r2SCAN predicts that MgCd2RuO6 (space group P21/c) has a D(EF) of 0.38 per eV per atom.
r2SCAN predicts that BaRuSn4 (space group I4/mcm) has a D(EF) of 0.24 per eV per atom.
r2SCAN+rVV10 predicts that As2BaPt2Sr (space group P-3m1) has a D(EF) of 0.71 per eV per atom.
r2SCAN predicts that La2PPt7Rh (space group Amm2) has a D(EF) of 0.42 per eV per atom.
r2SCAN gives Nb6MoCr (space group I4/mmm) a D(EF) of 0.99 per eV per atom.
r2SCAN predicts that MgNiPt6 (space group P4/mmm) has a D(EF) of 0.89 per eV per atom.
r2SCAN predicts that Ga4IrPd3 (space group R3) has a D(EF) of 0.39 per eV per atom.
r2SCAN predicts that CaYCu2Si4 (space group Amm2) has a D(EF) of 0.24 per eV per atom.
r2SCAN gives FeNi (space group C2/m) a D(EF) of 0.74 per eV per atom.
r2SCAN predicts that AlInMgY (space group Pmmm) has a D(EF) of 0.29 per eV per atom.
r2SCAN gives SrMg2Ag2Sn2 (space group R-3m) a D(EF) of 0.23 per eV per atom.
r2SCAN predicts that BiCInY4 (space group Cmcm) has a D(EF) of 0.11 per eV per atom.